[HSE06] CrHfF6 in I4/mmm: computed direct gap Eg^dir = 4.02 eV
[r²SCAN] Y4Ge in Pbcm, No. 57: magnetization M = 0.40 μB/atom
[r²SCAN] Ti4CrMnInAl in Pmm2, No. 25: mass density = 5.48 g/cm³, energy relative to competing phases = 3 meV/atom, E_coh per atom = 4.20 eV atom⁻¹, total DOS at the Fermi energy = 0.45 per eV per atom
[PBEsol] PrH3 in C2/m, (510) surface: surface energy σ = 0.79 J/m^2
[r²SCAN+rVV10] MgAuInS2 in P2_1/m, No. 11: mass density = 6.45 g/cm³, energy relative to competing phases = 45 meV/atom, E_coh per atom = 3.82 eV atom⁻¹, total DOS at the Fermi energy = 0.09 per eV per atom
[derived from DFT (r²SCAN)] Li3Cd4VS8 in P-4, No. 81: energy gap Eg of the r²SCAN calculation used as input to G₀W₀ = 0.96 eV
[r²SCAN] Au2ScRuO6 in Pmma, No. 51: mass density = 8.41 g/cm³, energy relative to competing phases = 78 meV/atom, E_coh per atom = 4.74 eV atom⁻¹, total DOS at the Fermi energy = 0.14 per eV per atom
[r²SCAN+rVV10] CoGeMo2Se6 in P1, No. 1: E_form = -0.54 eV atom⁻¹
[r²SCAN] K4LiSn2N3 in P31m, No. 157: magnetization M = 0.00 μB/atom
[r²SCAN] MnOs2B2 in P-3m1, No. 164: shear modulus G = 153 GPa, elastic modulus (E) = 379 GPa
[r²SCAN] FeSbAs in Pmn21: magnetization M = 0.00 μB/atom
[r²SCAN+U] 2H-barium cobaltate in P6_3/mmc, No. 194 (remark: the magnetic order is undecided): magnetization M = 0.20 μB/atom
[r²SCAN] Ni2CrS4 in Imma, No. 74: bulk elastic modulus = 86 GPa
[r²SCAN+rVV10] Ge2Bi5 in Pmmn, No. 59: E_form = 0.06 eV atom⁻¹
[r²SCAN+rVV10] Cu2HgBeO5 in P2_1/m, No. 11: E_form = -0.95 eV atom⁻¹
[r²SCAN] Ti3Ru4Sb2 in R3m, No. 160: mass density = 8.96 g/cm³, energy relative to competing phases = 5 meV/atom, E_coh per atom = 5.61 eV atom⁻¹
[G0W0@HSE06] AgSbTeS in Pnma, No. 62, start: HSE06: minimum direct energy gap Eg from HSE06-based G₀W₀ = 1.88 eV, G0W0 offset of the lowest direct gap above the band gap (HSE06 starting point) = 0.09 eV
[r²SCAN+U] Fe12ThO20 in F23, No. 196: magnetization M = 0.00 μB/atom
[r²SCAN+rVV10] CsHgBr3 in R-3c, No. 167: magnetization M = 0.00 μB/atom
[r²SCANh] cubic double perovskite barium zinc tungstate: computed direct gap Eg^dir = 4.40 eV, computed band gap with SOC = 4.23 eV, mass density = 7.72 g/cm³, energy relative to competing phases = -18 meV/atom
[r²SCAN+U] Ca2MoO4 in Pbca, No. 61: bulk elastic modulus = 142 GPa
[r²SCAN] Sc6MnNi in Fm-3m, No. 225: maximum magnetic moment on an individual atom = 3.99 μ_B, spontaneous magnetization = 0.04 T, absolute DOS spin polarization at EF = 18 %, energy change from FM to the most stable non-FM ordering = 100 meV per magnetic atom
[r²SCAN+U] InTiIrO5 in P3m1: mass density = 7.66 g/cm³, energy relative to competing phases = 282 meV/atom, total DOS at the Fermi energy = 0.29 per eV per atom
[r²SCAN] Sr3CaRu2H12 in P-4m2, No. 115: E_form = -0.70 eV atom⁻¹